- regular Si-Si bond with added F near the interface of Si₄O₅N₂ on Si(001), 0.1 Å into the amorphous Si4O5N2 from interface 2: HSE06 (remark: one site in one model; a lower state of another sort isn't counted; not checked against measurements) binding energy referenced to a single F atom in vacuum (p-type limit with E_F at the Si VBM, positive for exothermic binding) 4.07 eV
- an N dangling bond (backed by two Si) with added F near the interface of Si3N4 on the polar faces of Al0.25Ga0.75N, 4.6 Å into the amorphous Si3N4 from interface 2, the N face, (000-1), of Al0.25Ga0.75N against Si3N4: HISS (remark: one site in one model; the site was built around H, so may be tight; a lower structure may be missing; the passivant doesn't stay bonded at the defect; the defect moves or rebonds away from this site; not checked against measurements) F binding energy at fixed charge state q = -1 (free-atom reference, positive = bound) 2.11 eV, F removal energy referenced to the free atom at E_F = (E_c + E_v)/2 of Al₀.₂₅Ga₀.₇₅N (positive if bound) 2.11 eV, E_b vs. free F atom (E_F = E_c of Al₀.₂₅Ga₀.₇₅N, > 0 if bound) 3.26 eV